the study of doping limits (r²SCAN, against HSE06's band edges) predicts that monoclinic CdK3B5O10 (space group P21/c, No. 14) has a n-type doping limit below the conduction-band bottom of 1.48 eV.

DFT-r2SCAN predicts that the hexagonal ZnPrGe(10-14) surface (space group P63/mmc, No. 194) has a surface energy of 1.07 J/m2.

DFT-r2SCAN predicts that BaMn2As2 (space group I4/mmm) has a bulk modulus of 50 GPa.

DFT-r2SCAN predicts that rhombohedral Rb2GeTe3O12 (space group R-3m, No. 166) has an electronic permittivity by r2SCAN of 3.54.

DFT-r2SCAN predicts that an isolated Ge solute atom in β-WB (space group Cmcm, No. 63) has a heat of solution of Ge of 3.53 eV, a heat of solution of Ge at saturation of 3.53 eV and a change of volume by one atom of Ge of 10.4 Å³.

DFT-r2SCAN gives the rhombohedral VNaO2(10-14) surface (space group R-3m, No. 166) (remark: on (10−14), next to V) a barrier to splitting adsorbed H2 in r2SCAN of 1.67 eV, a barrier to splitting gaseous H2 in r2SCAN of 1.589 eV, an energy of H2's fragments side by side in r2SCAN of 0.73 eV and a transition-state energy for splitting H2 in r2SCAN of 1.59 eV.

DFT-r2SCAN gives the hexagonal FeSc6Sb2(10-10) surface (space group P-62m, No. 189) a work function of 3.28 eV.

DFT-PBEsol gives monoclinic Th3Cs2Te6 (space group C2/m, No. 12) a formation energy of -1.16 eV/atom.